According to DFT (PBEsol), Co4Fe5Pd (P4/m) (-0.8% axial strain in the [110] direction) has a magnetization M of 2.11 μ_B/atom.